Computed values

compound & space group & case & method & remark & result \\
\hline
InGaZnO4 & P2/m & F on O's site next to N on O's site, Ga and Zn ordered in rows, charge 0, C1 symmetry, atom: the defect's F, with 1 Ga and 2 Zn as neighbours & r2SCAN meta-GGA & - & on-site IFC along the stiffest principal axis (rest of the lattice fixed) 12.1 eV/Å²; middle eigenvalue of the on-site force-constant matrix with all other atoms held fixed 5.74 eV/Å²; on-site force constant along the softest direction (all other atoms fixed) 4.40 eV/Å² \\
diamond cubic Si & Fd-3m & Br migration by the interstitial mechanism, path: the lowest for long-range travel, charge +1 & HSE06 hybrid DFT & a change of spin could lower the barrier; a rival form or path lies close; the same calculation in r2SCAN missed its lab check & migration volume ΔV$_m$ = ∂E$_m$/∂P 3.2 Å3; strain derivative of the migration barrier for biaxial strain in the (001) plane (tensile positive), minimum over orientations -75 meV/%; dE_m/dε for in-plane biaxial strain, (001) plane (ε > 0 in tension, max. over orientations) 76 meV/%; smallest signed change in migration barrier per unit tensile strain over all orientations, uniaxial stress along [110] -35 meV/%; maximum strain derivative of the migration barrier over orientations, uniaxial stress along [110] (tensile strain positive) 73 meV/% \\
electron-attachment-induced cleavage of vapor-phase CF$_2$Cl$_2$ into neutral CFCl$_2$ and the atomic fluorine anion & - & - & r2SCAN-D4//ωB97X-D3(BJ) & not checked against measurements & thermodynamic threshold energy at 0 K 1.46 eV \\
diamond-cubic Ge & Fd-3m & C on Ge's site next to interstitial H, net spin 1 μB at charge 0 and 0 μB at charge -1, in a metastable form at charge 0 & DD-r2SCAN + one-dimensional multiphonon theory with HSE06 coupling & it has rearranged away from the named sites; from an extrapolated curve; such values missed their lab check badly, and real capture can be far faster & direct multiphonon-emission cross section for conduction-band electron capture at 300 K, q = 0 2.8e-15 cm² \\
transformation of Sn(OH)$_3$(OSn(OH)$_3$) into Sn(OH)$_3$(OP(O)(OH)$_2$) by aqueous H$_3$PO$_4$ with release of Sn(OH)$_4$ & - & purely implicit solvation in pure water, undissociated molecules at 1 M & ωB97M-V/C-PCM//B3LYP-D4 & checked against only a few measurements & ΔG of reaction (25 °C) -7.7 kJ/mol \\
gaseous dichlorodioxochromium (CrO2Cl2) & - & Cl atom (bonded to Cr; one of 2 alike), free molecule & r2SCAN+rVV10 & - & bonded Cl–Cr distance 2.11 Å \\
SiH4 adsorbed on Co/Si-terminated CoSi(100) & - & - & rev-vdW-DF2 & this method missed its lab check on binding energies & adsorption free energy in the harmonic approximation at 200 °C and 10 Pa 0.06 eV; adsorption free energy in the harmonic approximation at 300 °C and 10 Pa 0.29 eV; adsorption free energy in the harmonic approximation at 400 °C and 10 Pa 0.52 eV \\
the gas-phase dissociative ionization e⁻ + ZrMeCl → ZrMe + Cl⁺ + 2 e⁻ & - & - & CCSD(T)//ωB97X-D3(BJ) & not checked against measurements; a ground state's spin is unsure; spin-contaminated & thermodynamic threshold energy at 0 K 17.98 eV \\
gaseous Co(OSi(NH2)3)(CO)2 & - & - & PBE0-D3(BJ)//ωB97X-D3(BJ) & a ground state's spin is unsure & energy of the singlet state with respect to the triplet state 13.1 kJ/mol \\
conversion of adsorbed CHCCHO and adsorbed oxygen into adsorbed CHCCO and adsorbed OH on Cu(111) & - & - & rev-vdW-DF2 & not checked against measurements & ΔE$_r$ (each adsorbed species calculated separately) -0.20 eV \\
amorphous 1:4:1 indium-gallium-zinc oxide & - & Ga atom (bonded to 4 O; 2.82 Å from the defect) at interstitial H (charge +1; as a hydroxyl; nearest metals In at 2.4 Å, Ga at 2.5 Å, Ga at 2.6 Å, Ga at 2.8 Å and Ga at 3.0 Å) & LAK on r2SCAN geometries & such values missed their lab check; a learned potential made the glass & quadrupole interaction constant C_Q of the ⁷¹Ga nucleus -17.5 MHz \\
bare TiN(100) & - & reaction Ru(PhEt)(Et-chd) → Ru(PhEt)* + Et-chd* (Ru(PhEt)(Et-chd) = (1-ethyl-1,4-cyclohexadiene)(ethylbenzene)ruthenium) at a full inhibitor layer of bis(dimethylamino)dimethylsilane (bound by SiMe2(NMe2)2 → SiC4H12N* + C2H6N*; 1.1 per nm²), 1.78 nm² cell, gas at 10 Pa & transition-state theory on rev-vdW-DF2//r2SCAN+rVV10 & not checked against measurements; a spectator ligand has slipped on or left its metal; a structure isn't fully relaxed; from a constrained structure, not a true saddle; with estimated vibrations & log10(k$_{rev}$/s⁻¹) at 250 °C -12.5; log10 of the probability of reaction per gas-surface collision at 250 °C -27.5 \\
zinc-blende CdS & - & Co in an interstitial position & HSE06 hybrid DFT & a lower state may be missing; this method missed its lab check on levels & PL FWHM (300 K, hole capture, initial charge +1) 0.42 eV \\
Ti(NMe2)4 adsorbed on 4H-SiC(0001), with one OH on each top Si atom & - & molecular adsorbate, areal density 1.02 nm⁻² & rev-vdW-DF2//r2SCAN+rVV10 & not checked against measurements; an idealized termination & adsorption energy E$_{ads}$ (negative = exothermic) -0.61 eV \\
bare Co(0001) & - & (cyclopentadienyl)trimethoxohafnium adsorbed, 0.84 nm² cell & optB88-vdW//r2SCAN+rVV10 & not checked against measurements; crowded by its periodic images & energy of molecular adsorption, with negative values meaning bound -1.73 eV \\
amorphous 3:2:1 indium-gallium-zinc oxide & - & O atom (bonded to 4 In at 2.06 to 2.54 Å), defect-free, melt-quenched sample 2 & LAK on r2SCAN geometries & such values missed their lab check; a learned potential made the glass & ¹⁷O C_Q 2.28 MHz \\
H$_2$SO$_4$-assisted hydrolysis of the Si–N bond in the silicon nitride cluster model Si(NH$_2$)$_2$(OH)-NHSiH$_3$ in aqueous solution & - & 3 additional explicit water molecules, 1 M preassociated etchant, associative pathway & ωB97M-V/SMD//B3LYP-D4 & this method missed its lab check; in ωB97M-V/SMD it lies below a neighboring minimum, so is no barrier from that side & Gibbs energy ΔG of transition state 2 (transfer of hydrogen) relative to the infinitely separated reactants at 25 °C -61.4 kJ/mol; G(TS4) − G(separated reactants) for H transfer at 25 °C -54.1 kJ/mol \\
(0001) face of beta-Si$_3$N$_4$ bearing 6.0 NH$_2$ and 6.0 NH species per square nanometre & - & C atom (bonded to 3 H and N; one of 6 alike) of intact adsorbed Al(NMe2)3, 0.67 nm⁻² coverage & r2SCAN+rVV10 & - & d$_{min}$(C–H) 1.09 Å; longest C–H bond 1.10 Å; bonded C–N distance 1.45 Å; height z (z = 0 at the top heavy atom of the adsorbate-free surface) 3.0 Å \\
MgO & - & H in an interstitial position, T$_d$ configuration in charge state -1 & HSE06 at r2SCAN's lattice & - & average distance between the defect H atom and 4 neighboring Mg atoms 1.767 Å \\
clean Mo(110) & - & surface Mo atom (bonded to 10 Mo, and to C of the adsorbate; 0.1 Å above the adsorbate-free surface's top heavy atom) beside intact adsorbed 1,3-dimethylimidazol-2-ylidene, 0.89 nm⁻² coverage & PBEsol ΔSCF on r2SCAN+rVV10 geometries & its lab check passed, but had no case like this & Mo 3d5/2 BE (vs. E$_F$, one-point calibration to experiment) 227.70 eV; molybdenum 3d5/2 core-electron binding energy shift (ΔCEBE) from the same level in the substrate -0.20 eV \\
α-cristobalite SiO$_2$(101) terminated by 4.9 non-geminal single silanol groups per nm² & - & reaction O-H* + Hf(OMe)4 → O-Hf(OMe)3* + MeOH (first ligand exchange), periodic surface cell, 1.63 nm² & r2SCAN+rVV10 & - & ΔE$_{ZPE}$ of the intrinsic activation barrier (adsorbed state → TS) -0.04 eV; ΔE$_{ZPE}$ of the TS with respect to the separated reactants -0.01 eV; zero-point energy correction to the adsorption energy before reaction 0.02 eV; change in the reaction energy on including ZPE, for separated reactants going to separated products 0.00 eV \\
H$_{12}$Si$_{108}$ model of a-Si:H with 10% H & - & one HCl molecule, most favorable site in one cell, center to nearest glass atom 2.2 Å before insertion, shortest contact after insertion 2.34 Å for H–H & r2SCAN on r2SCAN+rVV10 geometries & not checked against measurements; a learned potential made the glass; for the intact gas, which may also react with the glass & dissolution energy (referenced to the free gas, negative if favorable) 0.32 eV \\
V_O defect in the interface region of a-SiO$_2$ on a-InGaZnO$_4$ & - & 6.3 Å into the amorphous InGaZnO4 from interface 2, total charge 0, reaction: the O vacancy + H2 → 2 H on its cations & HISS + transition-state theory with a kT/h prefactor & one path at one site in one model; an end point may not be fully relaxed; more than one step, with one saddle converged; the products have a lower arrangement; not checked against measurements & log10 of the backward rate constant in s⁻¹, including ZPE correction, at 125 °C 0.4; log10 of the backward rate constant in s⁻¹, including ZPE correction, at 400 °C 5.7 \\
gaseous Ti(CH3)F3 & - & - & ωB97X-D3(BJ) & - & dipole moment 1.60 D \\